Computed values

| crystal | space group | case | method | remark | result |
|---|---|---|---|---|---|
| the aqueous oxidation of the Si-Si bond of Si(OH)2F-SiH3 (a cluster model of silicon) by peracetic acid | - | 3 further explicit waters, etchant at 1 mol/L, multistep oxidation | PBE0-D3(BJ)/SMD//B3LYP-D4 | this method missed its lab check | Gibbs energy of the reactant complex relative to the separated reactants (25 °C) 12.1 kJ/mol; Gibbs energy of the first transition state relative to the separated reactants (Si-O forms and 2 H transfers, 25 °C) 46.7 kJ/mol; Gibbs energy of the intermediate relative to the separated reactants (adduct, 25 °C) 44.8 kJ/mol; Gibbs energy of the second transition state relative to the separated reactants (Si-O forms, Si-Si breaks, O-O breaks and H transfer, 25 °C) 51.8 kJ/mol; Gibbs energy of the product complex relative to the separated reactants (25 °C) -519.2 kJ/mol |
| ZnEt2 adsorbed on bare rutile SnO2(110) | - | associative (non-dissociative) adsorption at 0.78 nm⁻² | r2SCAN+rVV10 | the gap nearly closes, so it's sensitive to the cell and method; at best metastable, as a reacted form is lower in r2SCAN+rVV10 | nonlocal dispersion term of the adsorption energy -0.46 eV |
| hydroxylated m-HfO2(-111) with 2.3 terminal and 2.3 bridging OH groups per nm² | - | reaction O-H* + SiH2(NEt2)2 → O-SiH2(NEt2)* + HNEt2 (first ligand exchange), 1.31 nm² supercell | HSE06-D3(BJ)//r2SCAN+rVV10 | r2SCAN+rVV10 missed its lab check on barriers; a barrierless path may exist; a higher saddle may lie on the way; a lower path may exist; the reference surface relaxed to a lower form | activation barrier (from the adsorbed state) 0.22 eV; transition-state energy (relative to the separated reactants) -1.30 eV; overall barrier (largest rise from any state to a later one, desorption included) 1.12 eV |
| gas-phase reaction Ru(cyclo[CHCHCHCHN])(EtCp) + Si(NH2)4 → Ru(EtCp)(NH2) + Si(NH2)3(cyclo[NCHCHCHCH]) | - | second reactant: a molecular model of an amino group; surface modeled: silicon nitride | ωB97M-V//ωB97X-D3(BJ) | not checked against measurements | transition-state enthalpy at 298 K (relative to the separated reactants, singlet path, step 1 of 2) 81.7 kJ/mol |
| underdense amorphous InGaZnO4 of density 4.75 g/cm³ | - | O atom (bonded to 1 In and 2 Ga; to 1 In, 1 Ga and 1 Zn without the defect; 1.56 Å from the defect) at an O vacancy (charge 0; the missing O was bonded to 2 Ga and 1 Zn; nearest metals Ga at 2.1 Å, Ga at 2.4 Å, Zn at 2.6 Å, In at 3.6 Å and In at 3.6 Å) | LAK on r2SCAN geometries | such values missed their lab check; a learned potential made the glass | quadrupole coupling C_Q of ¹⁷O 5.32 MHz |
| Ti substituting for Si at the coincidence interface of C54 TiSi2(001) with Ti-terminated TiN(111) | - | 1 antisite/1.38 nm², supercell matching 7:19 surface cells, rotation θ = 4.2°, ε(TiN) = -3.1%, -3.6%, with a < b < c | RPBE | the same calculation in r2SCAN missed its lab check; an idealized interface, with no sites tried inside the TiN; a lower, rearranged form isn't counted; the host has moments that may be an artifact; the interface was relaxed in a higher electronic state; the conductor would break within itself first | Rice-Wang change in the work of separation per antisite atom (negative if embrittling) (antisite atom on the TiN fracture surface) 0.95 eV |
| [In(NH2OH)(H2O)5]3+ cation in aqueous media | - | octahedral, singlet, ligand bound by 1 O on N, protonated at amine N; ligand, in any protonation state: hydroxylamine | B3LYP-D4/C-PCM with no outer waters | - | highest harmonic wavenumber 3793 cm-1 |
| antipolar orthorhombic (Pbca) ZrO2 with Sc on 12.5% of the cation sites and F on 6.25% of the anion sites | - | stress-free, one quasi-random Zr28Sc4O60F4 cell | r2SCAN+rVV10 | - | mean Bader charge of Sc 2.14 e; mean Bader charge of Zr 2.69 e; mean Bader charge of O -1.34 e; mean Bader charge of F -0.82 e |
| amorphous SiO2 with 4.1 OH per nm² | - | reaction O-[C3H9Si]* + SiH2(NEt2)2 → O-SiH2(NEt2)* + [C3H9Si]NEt2 (SiH2(NEt2)2 = bis(diethylamino)silane) at a full inhibitor layer of (dimethylamino)trimethylsilane (bound by SiMe3(NMe2) + H* → SiC3H9* + C2H7N; 2.8 per nm²), less one molecule per cell,, 1.45 nm² cell, gas at 10 Pa | transition-state theory on HSE06-D3(BJ)//r2SCAN+rVV10 | not checked against measurements; from a constrained structure, not a true saddle; one patch of a glass that a learned potential made; the slab has a lower form; with estimated vibrations | log10 of the rate constant of the reaction from the adsorbed state in s⁻¹ (250 °C) -10.2 |
| amorphous Si3N4 with 4.3 NH2 and 4.3 NH per nm² | - | reaction N-[C3H7Cl2Si]* + Hf(NMe2)4 → N-Hf(NMe2)3* + [C3H7Cl2Si]NMe2 (Hf(NMe2)4 = tetrakis(dimethylamido)hafnium) at a full inhibitor layer of trichloro(propyl)silane (bound by Si(nPr)Cl3 + H* → SiC3H7Cl2* + HCl; 2.6 per nm²), less one molecule per cell,, 1.16 nm² cell | optB88-vdW//r2SCAN+rVV10 | not checked against measurements; its edge-sharing tetrahedra may be unusually reactive; one patch of a glass that a learned potential made; the slab has a lower form | reaction energy (from the separated reactants to the adsorbed products) -0.64 eV |
| Cd4Pt2Sr | P4_2/mnm | after r2SCAN structural relaxation | PBEsol | - | ballistic conductance per area (across the (001) plane) 0.534 ×10¹⁵ S/m²; ballistic conductance per area (across the (100) plane) 0.437 ×10¹⁵ S/m²; ballistic conductance per area (across the (110) plane) 0.466 ×10¹⁵ S/m²; ballistic conductance per area (across the (101) plane) 0.556 ×10¹⁵ S/m²; ballistic conductance per area (across the (111) plane) 0.554 ×10¹⁵ S/m² |
| isolated Ir_ad on Mo(110) (biaxial tension, ε = 3%) | - | - | r2SCAN+rVV10 | not checked against measurements | hopping diffusion barrier in the easiest direction 0.759 eV |
| EtOH adsorbed on fluorinated α-Al2O3(0001), with 15.3 bridging F per nm² | - | associative (non-dissociative) adsorption at 0.73 nm⁻² | r2SCAN+rVV10 | - | net Bader charge on the adsorbate 0.02 e; vacuum level shift on adsorption -0.14 eV |
| diffusion of the As interstitial or interstitialcy along the Σ13 (510)[001] symmetric tilt grain boundary in diamond-cubic Si | - | charge 0 | PBEsol | not checked against measurements | segregation energy from the same defect in bulk Si (negative if bound) -1.89 eV |
| zinc-blende GeSi | - | vanadium substituting for germanium, modeled as ordered, net defect charge -1 e, N↑ − N↓ = 2 | HSE06 | from a small supercell, whose images affect the defect strongly | distance from V to Si (the 4 nearest Si) 2.44 Å; stretching force constant between V and Si (the 4 nearest Si) 8.2 eV/Å² |
| gaseous AlFI⁻ | - | singlet, anion of: fluoroiodoaluminium | ωB97X-D3(BJ) | - | Al-F distance 1.715 Å; Al-I distance 2.753 Å; F-Al-I angle 97 degrees |